formula, space group, functional, result
Hf2Si, P6_3/mmc, r2SCAN, elongation of the equilibrium shape 1.05; flatness of the equilibrium shape 1; share of the equilibrium shape on its main form of face 43 %; mean surface energy of the equilibrium shape 1.832 J/m²; formation energy of a 5 nm particle -0.228 eV per atom; sphericity of the equilibrium shape 0.95
Sc5GaTe4, I4/m, r2SCAN+rVV10, elongation of the equilibrium shape 1; flatness of the equilibrium shape 1.011; share of the equilibrium shape on its main form of face 40 %; mean surface energy of the equilibrium shape 0.67 J/m²; formation energy of a 5 nm particle -1.068 eV per atom; sphericity of the equilibrium shape 0.85
corundum-type Mg4Nb2O9, -, r2SCAN, elongation of the equilibrium shape 1; flatness of the equilibrium shape 1.09; share of the equilibrium shape on its main form of face 36 %; mean surface energy of the equilibrium shape 1.30 J/m²; formation energy of a 5 nm particle -2.908 eV per atom; sphericity of the equilibrium shape 0.94
WGe2, P6222, r2SCAN, elongation of the equilibrium shape 1.02; flatness of the equilibrium shape 1
BiSc4Te3, I4/mmm, r2SCAN, elongation of the equilibrium shape 1; flatness of the equilibrium shape 1.168; share of the equilibrium shape on its main form of face 63 %; mean surface energy of the equilibrium shape 0.40 J/m²; formation energy of a 5 nm particle -1.071 eV per atom; sphericity of the equilibrium shape 0.80
Y3Cu11, Immm, r2SCAN+rVV10, elongation of the equilibrium shape 1.06; flatness of the equilibrium shape 1.005; share of the equilibrium shape on its main form of face 37 %; mean surface energy of the equilibrium shape 1.60 J/m²; formation energy of a 5 nm particle 0.019 eV per atom; sphericity of the equilibrium shape 0.96
Sr4Bi2O, I4/mmm, r2SCAN+rVV10, elongation of the equilibrium shape 1; flatness of the equilibrium shape 1.41; share of the equilibrium shape on its main form of face 37 %; mean surface energy of the equilibrium shape 0.669 J/m²; formation energy of a 5 nm particle -1.565 eV per atom; sphericity of the equilibrium shape 0.90
BaY4Si5O17, P2_1/m, r2SCAN, elongation of the equilibrium shape 1.12; flatness of the equilibrium shape 1; formation energy of a 5 nm particle -3.324 eV per atom; sphericity of the equilibrium shape 0.912
Hf3SiO8, I-42m, r2SCAN, elongation of the equilibrium shape 1; flatness of the equilibrium shape 1.08; share of the equilibrium shape on its main form of face 29 %; mean surface energy of the equilibrium shape 1.60 J/m²; formation energy of a 5 nm particle -3.436 eV per atom; sphericity of the equilibrium shape 0.95
CaFe2O4-type SrIn2O4, -, r2SCAN, elongation of the equilibrium shape 1.06; flatness of the equilibrium shape 1.05; share of the equilibrium shape on its main form of face 37 %; mean surface energy of the equilibrium shape 1.283 J/m²; formation energy of a 5 nm particle -2.107 eV per atom; sphericity of the equilibrium shape 0.95
Ru4Ir3, P6_3/m, r2SCAN, elongation of the equilibrium shape 1; flatness of the equilibrium shape 1.05; share of the equilibrium shape on its main form of face 44 %; mean surface energy of the equilibrium shape 3.02 J/m²; formation energy of a 5 nm particle 0.289 eV per atom; sphericity of the equilibrium shape 0.95
Sc2O, I4_1/amd, r2SCAN, elongation of the equilibrium shape 1; flatness of the equilibrium shape 1.067; share of the equilibrium shape on its main form of face 33 %; mean surface energy of the equilibrium shape 1.36 J/m²; formation energy of a 5 nm particle -1.971 eV per atom; sphericity of the equilibrium shape 0.92